Computed values

clean InP (110) facet, reaction Bi (adatom) + P (top layer) → Bi (top layer) + P (adatom) (an adatom's exchange into the top layer), 1.47 nm² supercell by rev-vdW-DF2//r²SCAN+rVV10 (remark: not checked against measurements; a lower path may exist) => E_act 1.26 eV, reverse activation energy 0.68 eV
Ti2AlC in P63/mmc, migration of the cobalt interstitial by PBEsol on r²SCAN geometries (remark: not checked against measurements) => migration energy in the (001) plane 0.56 eV, upper limit on the migration energy for diffusion in all three dimensions 5.01 eV, solution energy at the highest saddle point, relative to bulk Co 1.23 eV
(111) surface of TiN with a full oxygen overlayer where the next nitrogen layer would lie and hydrogen on every third oxygen atom, F atom (bonded to Mo, and to Ti of the surface; accepting an H bond from O; one of 3 alike) of intact adsorbed MoF6, adsorption density 1.08 nm⁻² by r²SCAN ΔSCF on r²SCAN+rVV10 geometries (remark: not checked against measurements; an idealized termination; may be in another magnetic state; a bond of the surface opens) => F 1s binding energy plus the adsorbate-free surface's work function minus the 1s binding energy of F bonded to Mo in gaseous MoF6 -5.20 eV, F 1s BE shift, initial-state part (adsorbate-free surface WF added, reference: F bonded to Mo in gas-phase MoF6) -2.51 eV, final-state term of ΔBE(F 1s) vs. F bonded to Mo in gas-phase MoF6, after adding the work function Φ of the adsorbate-free surface -2.69 eV
methyl-terminated amorphous SiO2 with residual OH (2.8 Si-CH3 and 1.4 OH per nm²), a model of SiOCH, reaction O-H* + RuCpEt(CO)2 → O-Ru(C5H5)(CO)2* + C2H6 (RuCpEt(CO)2 = dicarbonyl(cyclopentadienyl)(ethyl)ruthenium), surface cell area 1.45 nm² by r²SCAN+rVV10 (remark: not checked against measurements; one patch of a glass that a learned potential made; the slab may have a lower form) => ΔE_rxn (separated reactants → adsorbed products) -0.82 eV, ΔE, separated reactants → separated products -0.51 eV, energy required to desorb the gaseous product 0.31 eV
α-Al2O3 in R-3c, P on Al's site, in its lowest form at each charge by hybrid DFT (HSE06) (remark: the supercell may bias an open shell's anisotropy; not checked against measurements) => (0/-1) charge transition level above the VBM at -1.5% hydrostatic volume change 6.208 eV, (0/-1) charge transition level above the VBM at +1.5% hydrostatic volume change 6.065 eV, (0/-1) charge transition level above the VBM at -2% biaxial strain in the (001) plane 6.554 eV, (0/-1) charge transition level above the VBM at +2% biaxial strain in the (001) plane 5.536 eV
low-density amorphous InGaZnO4 (5.53 g/cm³), O atom (bonded to 2 In, 1 Ga and 1 Zn; 2.86 Å from the defect) at an O vacancy holding one H (charge +1; as H on metal; the missing O was bonded to 1 In, 1 Ga and 1 Zn; nearest metals Zn at 1.9 Å, In at 2.1 Å, Ga at 2.7 Å, Zn at 3.4 Å and Zn at 3.4 Å) by DFT (r2SCAN) (remark: such values missed their lab check; a learned potential made the glass; includes a lasting rearrangement of the glass) => C_Q(¹⁷O) -2.43 MHz, η_Q 0.86
intact In–O bond near the amorphous Al2O3/amorphous InGaZnO4 interface, 2.0 Å into the amorphous InGaZnO4 from interface 1, total charge 0, reaction: In-O + NH3 → In-NH2 + H-O by hybrid DFT (HSE06) (remark: one path at one site in one model; the bonds that change differ from those named; an end point may not be fully relaxed; the path dips below its end; not checked against measurements) => reaction energy 0.36 eV
Si-Si scission by OH⁻(aq) (Si model cluster: SiF3-SiH3), explicit solvation by 3 further H2O, 1 mol dm⁻³ etchant, by an associative mechanism by PBE0-D3(BJ)/SMD//B3LYP-D4 (remark: this method missed its lab check; the change with temperature is unreliable) => log10 of the per-bond transition state theory rate in s⁻¹ at 80 °C in 1 M etchant 2.3
atomic N coadsorbed with 7.9 preadsorbed F atoms per nm² on Ru(0001), supercell area of 1.02 nm² by RPBE//rev-vdW-DF2 (remark: the same calculation in rev-vdW-DF2 missed its lab check on clean surfaces) => reaction energy of formation from gaseous NH3 and gaseous H2 0.60 eV, adsorption energy relative to that on the clean surface (positive = destabilized) 0.55 eV
Si3N4, recoiling Si atom, β-Si3N4 structure, bonded to 4 N, 182-atom cell at 0 K, kicked about 3° off [-1010], 55° from pointing at a bonded neighbour, on a line that passes 0.9 Å from the N atom 3.2 Å ahead by r²SCAN molecular dynamics => maximum excursion d_max of the primary knock-on atom (PKA) following a recoil of 11.9 eV 1.16 angstrom, maximum excursion d_max of the primary knock-on atom (PKA) following a recoil of 14.3 eV 1.36 angstrom, maximum excursion d_max of the primary knock-on atom (PKA) following a recoil of 17.2 eV 1.54 angstrom, maximum excursion d_max of the primary knock-on atom (PKA) following a recoil of 20.6 eV 1.71 angstrom, maximum excursion d_max of the primary knock-on atom (PKA) following a recoil of 24.8 eV 1.87 angstrom, maximum excursion d_max of the primary knock-on atom (PKA) following a recoil of 29.7 eV 2.04 angstrom
*C2H5 + *O → *CH3CH + *OH on Pt(111) by rev-vdW-DF2 (remark: not checked against measurements) => ΔE_r (each adsorbed species calculated separately) 0.02 eV
gas-phase dissociation Co(CO)2(NO)(NCMe) → Co(CO)2(NCMe) + NO, NCMe: acetonitrile by PBE0-D3(BJ)//ωB97X-D3(BJ) (remark: not checked against measurements) => bond dissociation energy at 0 K 1.84 eV
an isolated pair of neutral Be and Cr atoms, lowest electronic state found, relative to the separate atoms by scalar-relativistic PBE0 (remark: not checked against measurements) => interatomic potential at 0.07 Å 12036.9 eV, interatomic potential at 0.1 Å 7092.9 eV, interatomic potential at 0.125 Å 4985.5 eV, interatomic potential at 0.15 Å 3681.3 eV, interatomic potential at 0.2 Å 2177.1 eV, interatomic potential at 0.25 Å 1366.3 eV
isolated Y⁰–Xe⁰ atom pair, lowest-lying state found, measured from the free-atom dissociation limit by scalar-relativistic MP2 (remark: not checked against measurements) => interatomic potential at 0.9 Å 407.0 eV, interatomic potential at 1 Å 274.9 eV, interatomic potential at 1.1 Å 190.9 eV, interatomic potential at 1.2 Å 134.6 eV, interatomic potential at 1.3 Å 95.64 eV, interatomic potential at 1.4 Å 68.53 eV
H:GaP(001)-2×2, reaction GaCH3(g) + H* → GaH(CH3)* (insertion in a surface bond) at a surface P atom, one H adsorbed on each dimer, 1.18 nm² slab cell by r²SCAN+rVV10 => length of the newly formed Ga-P bond in the product 2.44 angstrom, length of the newly formed Ga-H bond in the product 1.55 angstrom
gas-phase dissociative electron attachment e⁻ + SnMe2(CF3) → SnMe(CF3) + CH3⁻ by PBE0-D3(BJ)//ωB97X-D3(BJ) (remark: not checked against measurements) => 0 K thermochemical threshold energy 1.71 eV